First-principles data

| compound | symmetry | case | functional | remark | specific surface energy [J/m2] |
|---|---|---|---|---|---|
| Ag3Sn2Ge3P6 | I-43m | (110) facet, differently terminated | r2SCAN | may be polar | 0.82 |